First-principles data

We ran revM06 on the neutral Vac_Sn defect in Sr6SiSn2 (space group P31m) (27-atom simulation cell) (remark: doubtful: a hybrid seldom loses a moment, so this one has probably kept a false state from its start) and found that its theoretical largest Eg near the Fermi energy is 1.591 eV, its theoretical energy gap between occupied and unoccupied states is 1.591 eV, its total spin moment ms of the cell is 0.000 Bohr magnetons and its max. atomic spin moment ms is 0.000 Bohr magnetons.